formula & space group & system & theory & remark & result \\
\hline
VCoNi2Si8 & R-3m & at 6 GPa & PET-OMat-S (machine-learned potential) & - & atomic volume 13.1 Å^3/atom \\
alpha-nickel molybdate & C2/m & biaxial ε_∥ = +2.4%, (001) plane & r2SCAN+rVV10 & doubtful & electron effective mass m* 1.88 m0 \\
Mg2Sc2O5 & P63/mmc & - & MACE-MPA-0 (machine-learned potential) & - & bulk modulus K 129 GPa \\
Fe3PtPd2Ni2 & Amm2 & -1% biaxial strain in the (010) plane & GGA-PBEsol & - & DOS near E_F (about ±0.2 eV) 0.794 states/eV per atom; spin polarization near E_F -60.17 %; maximum site-projected spin moment 2.963 μB \\
RaCrS₂ & P4/nmm & ferromagnetic & GGA-PBEsol & - & enthalpy of formation -1.25 eV per atom \\
CdGa₂GeAs₄ & I4̄2m & using the CdGa₂SnAs₄ cell parameters & r²SCAN & - & VRH shear modulus G 36.06 GPa; Young's modulus E in the Hill approximation 87.10 GPa; elastic tensor component C11 84.32 GPa; elastic tensor component C12 34.65 GPa; elastic tensor component C13 31.45 GPa; elastic tensor component C33 83.56 GPa \\
Ba₂SnBi₅ & I4mm & using the Ba₂AlBi₅ cell parameters & GGA-PBEsol & - & DOS near E_F (about ±0.2 eV) 0.456 states/eV per atom; VRH shear modulus G 18.90 GPa; Young's modulus E in the Hill approximation 48.83 GPa; elastic tensor component C11 81.57 GPa; elastic tensor component C12 24.71 GPa; elastic tensor component C13 26.84 GPa \\
Ca₆SO₂F₆ & P3̄1m & - & r2SCAN+D3(BJ)-ATM & - & enthalpy of formation -3.68 eV per atom \\
HgCd₃Se₂Te₂ & R3m & ε_biax = -3% in the (101̄0) plane, all other strains zero & GGA-PBEsol & - & energy difference ΔE with respect to the unstrained lattice 19.49 meV per atom; average in-plane stress (σ_xx + σ_yy)/2 (tensile > 0) -3.503 GPa \\
Ga₄AlInN₆ & R3 & biaxial ε_∥ = +2%, (112̄0) plane & SevenNet-0 (machine-learned potential) & - & energy difference ΔE with respect to the unstrained lattice 9.081 meV per atom; average in-plane stress (σ_xx + σ_yy)/2 (tensile > 0) 5.875 GPa \\
La₂Cr₂CSi₂ & I4/mmm & - & PET-OMat-S (machine-learned potential) & - & VRH shear modulus G 63.01 GPa; Young's modulus E in the Hill approximation 146.3 GPa; elastic tensor component C11 209.8 GPa; elastic tensor component C12 52.78 GPa; elastic tensor component C13 34.23 GPa; elastic tensor component C33 73.67 GPa \\
ZrSiS₄ & I4₁/a & - & SevenNet-l3i5 (machine-learned potential) & - & VRH shear modulus G 30.82 GPa; Young's modulus E in the Hill approximation 82.62 GPa; elastic tensor component C11 162.5 GPa; elastic tensor component C12 63.76 GPa; elastic tensor component C13 59.21 GPa; elastic tensor component C33 105.5 GPa \\